Calculations on randomly placed Si vacancies in Mo3Si (Pm-3n) (12.0 per 100 lattice sites, or 48% of the Si sites) with PBEsol yield a typical Si–Si nearest-neighbor distance of 4.12 Å, a typical distance d(Si–Mo) to the closest Mo atom of 2.67 Å and a typical Mo–Mo nearest-neighbor distance of 2.38 Å.
Calculations on tantalum atoms randomly occupying silicon lattice sites in ditantalum silicide (I4/mcm) (6.2 defects per 100 lattice sites, i.e. 19% of the Si sublattice) with PBEsol (remark: many defects may have changed form on relaxing) yield a typical Si–Si nearest-neighbor distance of 2.52 Å, a typical distance d(Si–Ta) to the closest Ta atom of 2.60 Å and a typical Ta–Ta nearest-neighbor distance of 2.75 Å.
With PBEsol, we obtain for nickel atoms randomly occupying silicon lattice sites in nickel monosilicide (Pnma) (12.0 defects per 100 lattice sites, i.e. 24% of the Si sublattice) (remark: the lattice partly rebuilt itself on relaxing; a cell changed shape, which a film might not allow) a typical Si–Si nearest-neighbor distance of 2.57 Å, a typical distance d(Si–Ni) to the closest Ni atom of 2.28 Å and a typical Ni–Ni nearest-neighbor distance of 2.46 Å.